We ran r2SCAN on AsClI2MgZn2 [No. 6] and found that its formation energy from the elements is -0.94 eV per atom. When the strontium lutetium iron oxide Sr2LuFeO6 [No. 225] is calculated with WC (remark: not the ground state; doubtful: it includes the strain energy of another functional's geometry), the formation energy from the elements is -2.53 eV per atom.